Calculated properties

zinc-blende AlP (space group F-43m), Zn_i, charge +2, no free-carrier scattering, 1e20 defects/cm³ by r2SCAN + T-matrix and Boltzmann transport (remark: this method missed its lab check on dopants that give free carriers; the defect's scattering is probably a little low) → mode-averaged phonon-defect scattering rate at ν = 1 THz 0.25 ns⁻¹, mode-averaged phonon-defect scattering rate at ν = 1.5 THz 1.8 ns⁻¹, mode-averaged phonon-defect scattering rate at ν = 2 THz 9.7 ns⁻¹, mode-averaged phonon-defect scattering rate at ν = 3 THz 200 ns⁻¹, mode-averaged phonon-defect scattering rate at ν = 4 THz 120 ns⁻¹, mode-averaged phonon-defect scattering rate at ν = 6 THz 120 ns⁻¹
wurtzite GaN (space group P63mc), Ce_Ga, charge +1, no free-carrier scattering, 1e20 defects/cm³ by PBEsol (partly with r2SCAN force constants) + T-matrix and Boltzmann transport (remark: the same calculation in r2SCAN missed its lab check on dopants that give free carriers; the defect's scattering is probably a little low) → mode-averaged phonon-defect scattering rate at ν = 1 THz 0.76 ns⁻¹, mode-averaged phonon-defect scattering rate at ν = 1.5 THz 7.9 ns⁻¹, mode-averaged phonon-defect scattering rate at ν = 2 THz 160 ns⁻¹, mode-averaged phonon-defect scattering rate at ν = 3 THz 81 ns⁻¹, mode-averaged phonon-defect scattering rate at ν = 4 THz 52 ns⁻¹, mode-averaged phonon-defect scattering rate at ν = 6 THz 43 ns⁻¹
wurtzite ZnO, Sb_Zn, charge +2, 1 unpaired electron, no free-carrier scattering, 1e20 defects/cm³ by HSE06 (partly with r2SCAN force constants) + T-matrix and Boltzmann transport (remark: the same calculation in r2SCAN missed its lab check on dopants that give free carriers; the defect's scattering is probably a little low; leaves out scattering by the defect's spin or reorientation) → mode-averaged phonon-defect scattering rate at ν = 1.5 THz 330 ns⁻¹, mode-averaged phonon-defect scattering rate at ν = 2 THz 100 ns⁻¹, mode-averaged phonon-defect scattering rate at ν = 3 THz 67 ns⁻¹, mode-averaged phonon-defect scattering rate at ν = 4 THz 72 ns⁻¹
zinc-blende BN, Zn_i, neutral, 1e20 defects/cm³ by HSE06 (partly with r2SCAN force constants) + T-matrix and Boltzmann transport (remark: the same calculation in r2SCAN missed its lab check; from a small supercell, whose images affect the defect strongly) → mode-averaged phonon-defect scattering rate at ν = 3 THz 4.6 ns⁻¹, mode-averaged phonon-defect scattering rate at ν = 4 THz 28 ns⁻¹, mode-averaged phonon-defect scattering rate at ν = 6 THz 710 ns⁻¹, mode-averaged phonon-defect scattering rate at ν = 8 THz 330 ns⁻¹, mode-averaged phonon-defect scattering rate at ν = 12 THz 210 ns⁻¹, mode-averaged phonon-defect scattering rate at ν = 16 THz 220 ns⁻¹
zinc-blende GaAs (space group F-43m), F_i, charge +1, no free-carrier scattering, 1e20 defects/cm³ by r2SCAN + T-matrix and Boltzmann transport (remark: this method missed its lab check on dopants that give free carriers; the defect's scattering is probably a little low; rough, as an atom is too loosely held to be harmonic; its structure depends on the supercell's size) → mode-averaged phonon-defect scattering rate at ν = 0.5 THz 0.15 ns⁻¹, mode-averaged phonon-defect scattering rate at ν = 1 THz 1.4 ns⁻¹, mode-averaged phonon-defect scattering rate at ν = 1.5 THz 43 ns⁻¹, mode-averaged phonon-defect scattering rate at ν = 2 THz 43 ns⁻¹, mode-averaged phonon-defect scattering rate at ν = 3 THz 50 ns⁻¹, mode-averaged phonon-defect scattering rate at ν = 4 THz 46 ns⁻¹
zinc-blende GeSi (space group F-43m), W on Si's site, ordered model, charge -1, 1 unpaired electron, no free-carrier scattering, 1e20 defects/cm³ by r2SCAN + T-matrix and Boltzmann transport (remark: this method missed its lab check on dopants that give free carriers; leaves out scattering by the defect's spin or reorientation; the real, disordered material conducts heat much less well; the force constants are rough; sensitive to a small gap between the defect's levels) → mode-averaged phonon-defect scattering rate at ν = 0.5 THz 0.096 ns⁻¹, mode-averaged phonon-defect scattering rate at ν = 1 THz 1.7 ns⁻¹, mode-averaged phonon-defect scattering rate at ν = 1.5 THz 17 ns⁻¹, mode-averaged phonon-defect scattering rate at ν = 2 THz 230 ns⁻¹, mode-averaged phonon-defect scattering rate at ν = 3 THz 120 ns⁻¹, mode-averaged phonon-defect scattering rate at ν = 4 THz 86 ns⁻¹
zinc-blende AlAs, Ta_Al, charge +2, no free-carrier scattering, 1e20 defects/cm³ by PBEsol (partly with r2SCAN force constants) + T-matrix and Boltzmann transport (remark: the same calculation in r2SCAN missed its lab check on dopants that give free carriers; the defect's scattering is probably a little low; from a small supercell, whose images affect the defect strongly) → mode-averaged phonon-defect scattering rate at ν = 0.5 THz 0.15 ns⁻¹, mode-averaged phonon-defect scattering rate at ν = 1 THz 3.8 ns⁻¹, mode-averaged phonon-defect scattering rate at ν = 1.5 THz 75 ns⁻¹, mode-averaged phonon-defect scattering rate at ν = 2 THz 150 ns⁻¹, mode-averaged phonon-defect scattering rate at ν = 3 THz 82 ns⁻¹, mode-averaged phonon-defect scattering rate at ν = 4 THz 73 ns⁻¹
cubic diamond (C), Sr_C, charge +1, 3 unpaired electrons, no free-carrier scattering, 1e20 defects/cm³ by HSE06 (partly with r2SCAN force constants) + T-matrix and Boltzmann transport (remark: the same calculation in r2SCAN missed its lab check on dopants that give free carriers; leaves out scattering by the defect's spin or reorientation; from a small supercell, whose images affect the defect strongly) → mode-averaged phonon-defect scattering rate at ν = 4 THz 500 ns⁻¹, mode-averaged phonon-defect scattering rate at ν = 6 THz 350 ns⁻¹, mode-averaged phonon-defect scattering rate at ν = 8 THz 50 ns⁻¹, mode-averaged phonon-defect scattering rate at ν = 12 THz 71 ns⁻¹, mode-averaged phonon-defect scattering rate at ν = 16 THz 150 ns⁻¹, mode-averaged phonon-defect scattering rate at ν = 24 THz 150 ns⁻¹
rhombohedral ZnInGaO4 (space group R3m), Au_Ga, ordered model, neutral, 1e20 defects/cm³ by r2SCAN + T-matrix and Boltzmann transport (remark: this method missed its lab check; the real, disordered material conducts heat much less well) → mode-averaged phonon-defect scattering rate at ν = 1 THz 1.1 ns⁻¹, mode-averaged phonon-defect scattering rate at ν = 1.5 THz 50 ns⁻¹
bixbyite In2O3 (space group Ia-3), Li_In, C2-symmetric In site, charge +1, 1 unpaired electron, no free-carrier scattering, 1e20 defects/cm³ by r2SCAN + T-matrix and Boltzmann transport (remark: this method missed its lab check on dopants that give free carriers; the defect's scattering is probably a little low; leaves out scattering by the defect's spin or reorientation; rough, as an atom is too loosely held to be harmonic) → mode-averaged phonon-defect scattering rate at ν = 0.5 THz 0.23 ns⁻¹, mode-averaged phonon-defect scattering rate at ν = 1 THz 4.1 ns⁻¹, mode-averaged phonon-defect scattering rate at ν = 1.5 THz 26 ns⁻¹, mode-averaged phonon-defect scattering rate at ν = 2 THz 73 ns⁻¹, mode-averaged phonon-defect scattering rate at ν = 3 THz 100 ns⁻¹, mode-averaged phonon-defect scattering rate at ν = 4 THz 130 ns⁻¹
zinc-blende InP (space group F-43m), interstitial Pt, neutral, 1e20 defects/cm³ by HSE06 (partly with r2SCAN force constants) + T-matrix and Boltzmann transport (remark: the same calculation in r2SCAN missed its lab check; from a small supercell, whose images affect the defect strongly; rough, as an atom is too loosely held to be harmonic) → mode-averaged phonon-defect scattering rate at ν = 0.5 THz 2.1 ns⁻¹, mode-averaged phonon-defect scattering rate at ν = 1 THz 28 ns⁻¹, mode-averaged phonon-defect scattering rate at ν = 1.5 THz 98 ns⁻¹, mode-averaged phonon-defect scattering rate at ν = 2 THz 80 ns⁻¹, mode-averaged phonon-defect scattering rate at ν = 3 THz 77 ns⁻¹
beta-SiC, Mg_C, neutral, Mg relaxed off the site, like an interstitial beside a vacancy, 1e20 defects/cm³ by r2SCAN + T-matrix and Boltzmann transport (remark: this method missed its lab check) → mode-averaged phonon-defect scattering rate at ν = 2 THz 0.75 ns⁻¹, mode-averaged phonon-defect scattering rate at ν = 3 THz 5.4 ns⁻¹, mode-averaged phonon-defect scattering rate at ν = 4 THz 33 ns⁻¹, mode-averaged phonon-defect scattering rate at ν = 6 THz 310 ns⁻¹, mode-averaged phonon-defect scattering rate at ν = 8 THz 230 ns⁻¹, mode-averaged phonon-defect scattering rate at ν = 12 THz 210 ns⁻¹